HSE06 run on cubic BaTiO3 in Pm-3m finished: calculated band gap = 3.26 eV [experiment: band gap = 3.41 eV (thermal gap from high-temperature equilibrium conductivity (above 600 C), conductivity minimum vs PO2)]
r2SCAN run on BaSrCeZrO6 in P-1 finished: formation energy = -3.49 eV per atom
r²SCAN, harmonic run on Sc₂GeN in P6₃/mmc finished: root-mean-square displacement of Ge along one axis at 298 K by r2SCAN = 0.113 Å
r²SCAN+U with the gap of VASP's G0W0@r²SCAN, with independent particles run on tetragonal spinel ZnMn₂O₄, gap: G0W0, wavelength: 193, period: 100, width: 30, height: 150 finished: film's refractive index n at 193 nm = 2.16, film's extinction coefficient k at 193 nm = 1.22